First-principles data

compound & case & theory & remark & result \\
\hline
reaction Ru(tmm)(CO)3* → Ru(CO)3* + tmm* on Ru(0001) precovered with 7.5 NH per nm² & 1.59 nm² cell, tmm: trimethylenemethane & harmonic transition-state theory on r2SCAN+rVV10//rev-vdW-DF2 & the same calculation in rev-vdW-DF2 missed its lab check on clean surfaces' barriers; the barrier may be too high, as the path starts above the reactants' lowest state; DFT didn't follow the whole path; may be too fast, as any rise to the separated fragments isn't counted & log10 of the forward rate coefficient in s⁻¹ at 200 °C -5.0; log10 of the forward rate coefficient in s⁻¹ at 300 °C -1.7; log10 of the forward rate coefficient in s⁻¹ at 400 °C 0.6; base-10 logarithm of the reaction probability per incident gas molecule at 300 °C, if not blocked by the layer 0.0 \\
CH₃O(a) → CH₃(a) + O(a) on the Mo(111) facet & - & harmonic transition-state theory on RPBE//rev-vdW-DF2 & - & log10 of the forward rate coefficient in s⁻¹ at 200 °C -0.5; log10 of the forward rate coefficient in s⁻¹ at 300 °C 1.8; log10 of the forward rate coefficient in s⁻¹ at 400 °C 3.5; log10 k_b (s⁻¹ per site, unit coverages) at 300 °C -5.3 \\
the reaction CH3CH2CH2* → CH3CHCH2* + H* on Rh(111) & - & harmonic transition-state theory on optB88-vdW//rev-vdW-DF2 & the same calculation in rev-vdW-DF2 missed its lab check on barriers & log10 of the forward rate coefficient in s⁻¹ at 200 °C 10.1; log10 of the forward rate coefficient in s⁻¹ at 300 °C 10.6; log10 of the forward rate coefficient in s⁻¹ at 400 °C 11.0; log10 k_b (s⁻¹ per site, unit coverages) at 300 °C 6.1 \\